DFT results

| Compound | Symmetry | Case | Theory | Remark | Result |
|---|---|---|---|---|---|
| ordered HfTe₀.₅Se₀.₅ | Pc | - | N12-SX | - | ΔH_mix relative to HfSe (I41md) and HfTe (I41md) 70.48 meV per atom |
| Tl₂H₂I₃Br | Fmm2 | (001) in-plane biaxial strain of -0.5% | r2SCAN | - | strain energy 0.147 meV per atom; average in-plane stress (tensile positive) -0.147 GPa |
| Ta₂NbCN₂ | Cm | - | r2SCAN | - | heat of formation -1.01 eV per atom |
| sodium copper silver chloride (Na₂CuAg₃Cl₆) | C2 | - | PBEsol | - | wavenumber of the lowest-lying optical phonon at the Brillouin zone centre (negative if imaginary) 22.92 cm-1 |
| In2GaAlP3As | Cm | on the lattice of In2GaAlP3Sb | PBEsol | without LO-TO splitting | maximum zone-center phonon frequency (no LO-TO splitting) 363 cm-1 |
| Co₂NiCu₃Sn₆ intermetallic | R3̄ | - | r2SCAN | without LO-TO splitting | maximum zone-center phonon frequency (no LO-TO splitting) 247 cm-1 |
| Mg₂Zn₄S₂Te₃Se | C2 | - | MGGAC | - | calculated band gap 2.41 eV |
| TiNi₂ intermetallic | Fd3̄m | ε_[001] = +1.6%, uniaxial | HSE06 | - | calculated band gap 0.00 eV |
| hafnium tin oxide (HfSnO₄) | I4₁/amd | - | PBEsol | without LO-TO splitting | maximum zone-center phonon frequency (no LO-TO splitting) 835 cm-1 |
| calcium cadmium zinc telluride (CaCd₂Zn₂Te₅) | R3m | - | HSE06 | - | unit-cell edge length a 4.552 Å; c 57.36 Å; theoretical density 5.002 g/cm3; mean NN distance 2.756 Å |
| TaCu₂Al intermetallic | Fm3̄m | - | LDA | doubtful | average DOS within approximately ±0.2 eV of the Fermi level 0.566 states/eV per atom |
| cesium aluminum telluride (CsAlTe₂) | C2 | - | PET-OMAD-S (machine-learned potential) | doubtful | wavenumber of the lowest-lying optical phonon at the Brillouin zone centre (negative if imaginary) 18.49 cm-1 |
| HfSe₂Br₂ | P1̄ | - | r2SCAN | doubtful: it includes the strain energy of another functional's geometry | heat of formation -1.32 eV per atom |
| BaEu₄Cd intermetallic | P4/mmm | - | PBEsol | - | magnetization M 5.03 μ_B/atom |
| Ca₂Au intermetallic | Cmce | +1% [100] uniaxial strain, lateral dimensions fixed | HSE06 | - | average DOS within approximately ±0.2 eV of the Fermi level 0.607 states/eV per atom |
| Ca₃Sn intermetallic | Pm3̄m | - | r2SCAN | doubtful | Fermi velocity averaged over the Fermi surface 1.740 10⁵ m/s |
| Mg₃GeTe₄ | I4̄2m | - | SevenNet-0 (machine-learned potential) | - | wavenumber of the lowest-lying optical phonon at the Brillouin zone centre (negative if imaginary) 39.12 cm-1 |
| NaAg₃Cl₂I₂ | C2 | - | PBEsol | - | heat of formation -0.67 eV per atom |
| tantalum tungsten vanadium sulfide (TaWV₂S₈) | Pmm2 | (010) in-plane biaxial strain of +0.8% | HSEsol | - | maximum spin magnetic moment on a single atom 1.440 Bohr magnetons |
| TaPd₆Zn intermetallic | P4/mmm | - | PBEsol | without LO-TO splitting | maximum zone-center phonon frequency (no LO-TO splitting) 222 cm-1 |
| CaMgGa₂Al intermetallic | F222 | - | HSE06 | - | average DOS within approximately ±0.4 eV of the Fermi level 0.210 states/eV per atom |
| ordered FrLiHgTe₁.₅Se₀.₅ | C2 | - | PBEsol | - | heat of formation -0.79 eV per atom |
| AgMnO2 | C2/m | +2% biaxial strain in the (100) plane | PET-OMat-S (machine-learned potential) | not the ground state | volume 13.4 Å3/atom |
| CsPbGaCl6 | P312 | - | N12-SX | - | calculated smallest direct gap 4.780 eV |